Simulation summary

r2SCAN+rVV10//rev-vdW-DF2 run on Rh(CO)2* → Rh(CO)* + CO* on the Al/Rh-terminated RhAl(110) surface with 11.9 preadsorbed Al atoms/nm², 1.01 nm² cell (remark: the same calculation in rev-vdW-DF2 missed its lab check on clean surfaces' barriers; the surface itself rearranges; the barrier may be too high, as the path starts above the reactants' lowest state) finished: reverse activation barrier from the separately adsorbed products = 1.21 eV
RPBE//rev-vdW-DF2 run on bond scission in CCHC* to give CHC* and a carbon adatom on Rh(211) with a pre-existing oxygen adlayer of 19.7 atoms per nm², 1.07 nm² cell (remark: the surface itself rearranges; the layer rearranges into a higher form than its reference, and a lower one may exist; an adsorbed state may be short-lived; may include a further rebuilding of the surface) finished: reverse activation barrier from the separately adsorbed products = 1.81 eV